DFT results

## ordered In0.25Ga0.75Sb (Pm)
HSE results
mean electron effective mass: 0.03 electron masses

## Ge5SSe2Te2 (R3m)
GGA-PBEsol results
bulk modulus: 47 GPa

## AlBiO2 (C2/m)
GGA-PBEsol results
volume: 13.6 Å³ per atom

## ZnZr3O (Pm-3m)
HSE results
density of states within about 0.4 eV of the Fermi level: 0.756 states/eV per atom
highest zone-centre vibration of the computed cell: 506.0 cm⁻¹

## rutile titanium(IV) oxide
r²SCAN results
density: 4.230 g/cm³
mean distance to the nearest neighbour: 1.952 Å
lattice constant a: 4.602 Å
lattice constant c: 2.961 Å
shortest distance from Ti to another atom: 1.952 Å
experimental value: density 4.23 g/cm³ (rutile, natural mineral), a = 4.584, c = 2.953 Å (rutile)

## Ba2AuO2Cl (R-3m), +2% biaxial strain in the (11-20) plane, other dimensions held
N12 results
mean electronic relative permittivity: 3.412
long-wavelength refractive index (mean over directions): 1.847

## Cu3Se2 (R32)
MACE-MPA-0 (machine-learned potential) results
remark: without LO-TO splitting
highest zone-center phonon frequency: 185 cm⁻¹

## Zr6WPt (I4/mmm)
r²SCAN results
lowest optical phonon at the zone centre (negative if imaginary): 98.41 cm⁻¹

## InGa4P3As2 (R3m), +1.5% uniaxial strain along [11-20], other dimensions held
HSE results
remark: without LO-TO splitting
highest zone-center phonon frequency: 380 cm⁻¹

## MnRhPtIn (F-43m)
WC results
net magnetic moment: 1.16 μB per atom

## GaAl2PAs2 (Immm)
PET-OMat-S (machine-learned potential) results
remark: without LO-TO splitting
highest zone-center phonon frequency: 263 cm⁻¹

## MgCd2Nd (Fm-3m)
HSE results
remark: doubtful: the run may have ended in a false, metastable or unconverged electronic or spin state
net magnetic moment: 0.97 μB per atom

## Ni3Sn (I4/mmm)
optB88-vdW results
density of states within about 0.2 eV of the Fermi level: 0.691 states/eV per atom
mean Fermi velocity: 3.795 10⁵ m/s

## ScZrW4 (F-43m), -0.75% biaxial strain in the (111) plane
HSE results
volume: 18.1 Å³ per atom

## Mo3TeS8 (R-3m)
HSE results
net magnetic moment: 0.33 μB per atom

## TiZrAg (I4mm)
PBEsol+DMFT results
largest lasting moment of a d shell in the paramagnet: 0.136 μB
largest instantaneous moment of a d shell: 1.663 μB
mass enhancement of the quasiparticles: 1.113